Q: What does GFN1-xTB (tight binding) give for ordered In₀.₇₅Al₀.₂₅P (P4̄m2)?
A: The shear modulus (Hill average) is 25.95 GPa, the Young's modulus (Hill average) is 69.26 GPa, the elastic constant C11 is 108.5 GPa, the elastic constant C12 is 45.55 GPa, the elastic constant C13 is 57.77 GPa and the elastic constant C33 is 88.70 GPa.

Task: estimate the DFT-PBEsol result for GeSi₂C₃ (P6₃mc).
Answer: shear modulus (Hill average) 174.0 GPa, Young's modulus (Hill average) 408.9 GPa, elastic constant C11 464.0 GPa, elastic constant C12 108.2 GPa and elastic constant C13 55.48 GPa